Computed values

Q: What does DFT-LDA give for Ba<sub>3</sub>Mg<sub>3</sub>CdAu<sub>4</sub> (space group #8)?
A: The density of states within about 0.4 eV of the Fermi energy is 0.534 states/eV per atom.

Task: estimate the DFT (r2SCAN) result for Sc4BiSe3 (space group Pmmm).
Answer: a 3.951 Å, lattice constant b 5.642 Å, c-axis length 7.960 Å, mass per unit volume 5.855 g/cc and average nearest-neighbor distance 2.755 Å

Q: What does rev-vdW-DF2 give for GeNS3 (space group R-3)?
A: The mean atomic volume is 18 Å³/atom.

Q: What does optPBE-vdW give for γ-Nb<sub>4</sub>N<sub>3</sub> (space group #139) (-0.75% uniaxial deformation along [110])?
A: The density of states within about 0.2 eV of the Fermi energy is 0.401 states/eV per atom.

Q: What does optB86b-vdW give for NbWCr<sub>2</sub> (space group #225)?
A: The density of states within about 0.2 eV of the Fermi energy is 0.636 states/eV per atom and the Fermi-surface average of v<sub>F</sub> is 5.055 10⁵ m/s.

Q: What does RPA@r2SCAN give for Ta<sub>4</sub>Mo<sub>3</sub> (space group #12)?
A: The formation energy from the elements is -0.2 eV per atom.

Task: estimate the DFT (r2SCAN) result for ordered Cd<sub>0.2</sub>Hg<sub>0.6</sub>Mg<sub>0.2</sub>Te (space group #160) (pressurized to 3 GPa).
Answer: mean atomic volume 33 Å³/atom

Q: What does MACE-MPA-0 (machine-learned potential) give for CaPdSn (space group P21/c)?
A: The formation energy from the elements is -0.7 eV per atom.

Q: What does PBE0 give for PbCd<sub>5</sub>S<sub>4</sub>Se<sub>2</sub> (space group #156)?
A: The theoretical energy band gap is 2.3 eV.

Q: What does RPA@r2SCAN give for ordered PbS<sub>0.5</sub>Te<sub>0.5</sub> (space group #70) (I-4m2 site ordering)?
A: The energy relative to the I41/amd ordering is -0.007 meV atom⁻¹.

Q: What does DFT-LDA give for Li<sub>2</sub>CdSTe (space group #156)?
A: The theoretical minimum direct band gap is 1.470 eV.

Q: What does r2SCAN-L give for Cu3BiSe4 (space group P-43m) (on the lattice of Cu3BiS4)?
A: The theoretical energy band gap is 0.0 eV.

Q: What does HSE06+D3 give for ordered TiSnS<sub>2.5</sub>Se<sub>1.5</sub> (space group #156) (pressurized to 2 GPa)?
A: The mean atomic volume is 21 Å³/atom.

Task: estimate the PBEsol+DMFT result for CaCoRh<sub>4</sub>P<sub>2</sub> (space group #71).
Answer: largest paramagnetic-state d-shell local moment at long times 0.427 μB, largest instantaneous d-shell magnetic moment 1.468 μB and quasiparticle mass enhancement 1.346

Q: What does PET-OMat-S (machine-learned potential) give for PtNi<sub>3</sub>SiGe (space group #187)?
A: The formation energy from the elements is -0.3 eV per atom.

Task: estimate the mBEEF result for Ca3Ga3Si2SbO14 (space group P321) (-1.5% biaxial strain in the (0001) plane).
Answer: theoretical energy band gap 4.5 eV

Task: estimate the hybrid DFT (HSE06) result for BeHgGe<sub>2</sub>P<sub>4</sub> (space group #40).
Answer: theoretical energy band gap 0.6 eV

Task: estimate the DFT (r2SCAN) result for NaTbO<sub>2</sub> (space group #166).
Answer: mean atomic volume 14 Å³/atom

Q: What does r2SCAN+D3(BJ) give for In<sub>2</sub>Se<sub>5</sub> (space group #9) (-2% uniaxial deformation along [100])?
A: The a is 4.015 Å, the lattice constant b is 15.62 Å, the c-axis length is 12.32 Å, the mass per unit volume is 5.383 g/cc, the average nearest-neighbor distance is 2.497 Å and the distance from indium to the closest atom in its first coordination shell is 2.545 Å.

Q: What does DFT (r2SCAN) give for CoFeBi2O8 (space group Cmmm) (+1.5% biaxial strain in the (100) plane)?
A: The longest Bi bond length in the first coordination shell is 2.170 Å and the relative change in the (100) interplanar spacing is -0.870 %.

Task: estimate the PET-OMat-S (machine-learned potential) result for Pt<sub>4</sub>GeTe<sub>5</sub> (space group #166).
Answer: mean atomic volume 23 Å³/atom

Q: What does r2SCAN+D3(BJ) give for C<sub>9</sub>H<sub>5</sub>N (space group #2) (pressurized to 2 GPa) (remark: doubtful)?
A: The m<sub>e</sub>* is 2.73 mₑ.

Q: What does DFT (r2SCAN) give for La<sub>4</sub>As<sub>2</sub>SbBi (space group #10)?
A: The mean atomic volume is 33 Å³/atom.

Task: estimate the DFT (PBEsol) result for LuBiO<sub>4</sub> (space group #14) (uniaxially strained by +1% along [001], zero transverse strain).
Answer: elastic strain energy 0.865 meV atom⁻¹ and applied uniaxial stress (σ > 0 for tension) 2.119 GPa